DFT results

Crystal, Space group, System, Functional, Remark, Result
cubic indium(III) phosphide, F-43m, "Sc on the In site, neutral, defect concentration 1 × 10²⁰ cm⁻³", PBEsol (partly with r2SCAN force constants) + T-matrix and Boltzmann transport, the same calculation in r2SCAN missed its lab check, κ_lat at 300 K with the defects modeled as pure mass disorder 32.8 W m-1 K-1; LTC at 300 K with the defect modelled solely by changes in interatomic force constants 25.7 W m-1 K-1
B2 HfRu, -, cell and coordinates from the r²SCAN meta-GGA, LAK, -, "resistivity–mean free path product, constant-λ approximation 25.5 ×10⁻¹⁶ Ω m²"
free-standing rutile (P42/mnm) TiO2(100) slab with 2 cation layers, -, uncovered surfaces, r2SCAN on r2SCAN+rVV10 geometries, "not checked against measurements; the film left that phase as it relaxed, and what it became depends on the search", slab energy in excess of the bulk crystal divided by the total area of both surfaces 0.814 J m-2; vacuum-level difference ΔE_vac between the two sides (absolute value) 0.00 eV
orthorhombic tritantalum pentanitride, Cmcm, "B on the N site, Wyckoff 4c, CN = 4 (Ta), d_avg = 2.14 Å", DD-RSH-CAM, an unsure finite-size correction, emission FWHM at 300 K for hole capture in charge state +5 0.52 eV
"ZnO(0001) (wurtzite, hydroxylated, 5.6 bridging OH/nm²)", -, "Cl atom (in Cl3Si; bonded to Si; one of 3 alike) of reacted SiCl4 (split into Cl3Si (on O) and Cl (on Zn)), surface coverage 0.92 nm⁻²", HSE06 ΔSCF on r2SCAN+rVV10 geometries, "its lab check passed, but had no case like this; the slab has an unscreened polarization field; the slab's own field lowers the top's lines by roughly 0.2 eV against the substrate's; other products may be lower", Cl 2p3/2 core-electron binding energy (CEBE) from the adsorbate-free substrate's vacuum level on a scale anchored to one measured line 203.59 eV
hydroxylated (101) surface of α-cristobalite SiO2 with 4.9 single silanol groups nm⁻², -, "etch step (*O)3Si(OH) + HCl(g) → (*O)2SiCl(OH) + *OH (HCl breaking the Si-O back bond), 1.63 nm² surface cell", r2SCAN+rVV10, -, "r(Si–Cl) for the newly formed bond, product 2.07 angstrom; r(O–H) for the newly formed bond, product 0.96 angstrom"
"Sn-substituted 4H-SiC (P63mc, 2.08% of C atoms replaced, dopant density 1.0×10²¹ cm⁻³)", -, "neutral dopants periodically arranged on hexagonal sites (4 Si neighbors, symmetry 3m), undoped lattice constants from r2SCAN, SOC omitted", LAK on r2SCAN geometries, "not checked against measurements; another form is close in energy, and other methods may prefer it", "v_doped/v_undoped (conduction band velocity, supercell folding corrected, at the filling level for one electron per dopant) 0.98; unfolded conduction-band spectral weight at the Fermi level expected for one electron per dopant 92 %; Sn character of the conduction band at the Fermi level corresponding to one electron per dopant 3.9 %; site-projected conduction-band weight (replaced atom, before doping, at the level reached with one electron per dopant) 0.4 %"
pair of neutral Ca and Cs atoms in vacuum, -, "lowest electronic state found, relative to the separated-atom limit", scalar-relativistic CCSD(T), not checked against measurements, potential energy of interaction with the atoms 1.5 Å apart 37.98 eV; potential energy of interaction with the atoms 1.6 Å apart 28.02 eV; potential energy of interaction with the atoms 2 Å apart 9.104 eV; potential energy of interaction with the atoms 2.2 Å apart 5.588 eV; potential energy of interaction with the atoms 2.4 Å apart 3.599 eV; potential energy of interaction with the atoms 2.6 Å apart 2.458 eV
adlayer of Cp on Si-terminated tetragonal WSi2(112), -, surface cell area 1.66 nm², optB88-vdW//rev-vdW-DF2, not checked against measurements, "E_f per adsorbate at 0.6 nm⁻² (average, referenced to CH4(g) and H2(g)) 4.74 eV; E_f per adsorbate at 1.2 nm⁻² (average, referenced to CH4(g) and H2(g)) 4.75 eV; E_f per adsorbate at 1.8 nm⁻² (average, referenced to CH4(g) and H2(g)) 4.86 eV; E_f per adsorbate at 2.4 nm⁻² (average, referenced to CH4(g) and H2(g)) 4.87 eV; E_f per adsorbate at 3.0 nm⁻² (average, referenced to CH4(g) and H2(g)) 4.96 eV; E_f per adsorbate at 3.6 nm⁻² (average, referenced to CH4(g) and H2(g)) 4.97 eV"
"polar orthorhombic (Pca21) HfO2 with Gd on 12.5% of the cation sites, Ge on 6.25% of the cation sites and compensating vacancies on 3.12% of the O sites", -, "stress-free, one quasi-random Hf26Gd4Ge2O62 cell, single domain, axis 1 the long one and 3 along the polarization as counted from fluorite", HSE06, not checked against measurements, stiffness tensor element c11 313 GPa; stiffness tensor element c22 365 GPa; stiffness tensor element c33 365 GPa; stiffness tensor element c23 122 GPa; stiffness tensor element c13 97 GPa; stiffness tensor element c12 126 GPa
"thermal ALD of Mo on Mo(321) from MoCl4, then NH3", -, "doses: 10 Pa for 2 s then 100 Pa for 10 s, with 5 s purges", a mean-field microkinetic model on r2SCAN+rVV10//rev-vdW-DF2 (worse than guessing on published processes), "this model missed its lab check; every site acts as a step edge in the model; saturation is unsure, as dense layers rebuild the surface; no growth of Mo; that may be false, as this functional puts deposition too far uphill", "net GPC (Mo, 400 °C) 0.00 atoms/nm²"
"initially bare Si(100), with buckled dimers (p(2×2)), then modified (added H: 3.4 per nm²)", -, "recoil ejection of SiH from the surface, kick along the outward normal to the group SiH as a whole, which has 3 Si-Si bonds to the surface and whose Si lies 1.39 Å below the highest atom, 1.18 nm² cell at 0 K", r²SCAN, this method missed its lab check on differences between elements' cohesive energies, ΔE for removal of neutral SiH to infinity (all atoms frozen) 6.95 eV
amorphous indium zinc oxide with an atomic In:Zn ratio of 1:1, -, "H atom (of a hydroxyl; nearest O at 0.973 and 2.19 Å; its O has In at 2.25 Å (which has 5 O), In at 2.31 Å (5 O), In at 2.50 Å (5 O)) at interstitial H (charge -1; as a hydroxyl; nearest metals In at 2.6 Å, Zn at 2.6 Å, In at 2.6 Å, Zn at 2.7 Å and In at 2.9 Å)", LAK on r2SCAN geometries, "such values missed their lab check, which had only other elements; a learned potential made the glass; it may ionize in a larger cell; metals trap two of the electrons, and in HSE06 such forms are almost never as stable as charge +1", quadrupolar coupling C_Q(²H) 0.278 MHz; quadrupolar asymmetry 0.03
Al(CH3CH(CH2)CH3)2(CH3O) adsorbed on Al-terminated Al3Ta(110), -, -, rev-vdW-DF2, "this method missed its lab check on binding energies; a bond is so stretched that an adsorbate may be little more than its pieces; some starts fell apart, so it may be short-lived", free energy of adsorption with harmonic vibrational contributions at 200 °C and 10 Pa -0.85 eV; free energy of adsorption with harmonic vibrational contributions at 300 °C and 10 Pa -0.54 eV; free energy of adsorption with harmonic vibrational contributions at 400 °C and 10 Pa -0.24 eV
"RuO4/Cu(111), clean surface", -, 1.14 intact molecules per nm², vdW-DF2, -, shortest bond length between an Ru atom of the adsorbate and an Cu atom of the surface 2.78 angstrom
pair of neutral Ne and Hf atoms in vacuum, -, "sign convention: + for a positive Hf end, state: lowest found", scalar-relativistic r2SCAN, -, net electric dipole at a pair distance of 1.2 Å -1.94 D; net electric dipole at a pair distance of 1.3 Å -1.80 D; net electric dipole at a pair distance of 1.4 Å -1.77 D; net electric dipole at a pair distance of 1.5 Å -1.81 D; net electric dipole at a pair distance of 1.6 Å -1.89 D; net electric dipole at a pair distance of 1.8 Å -2.28 D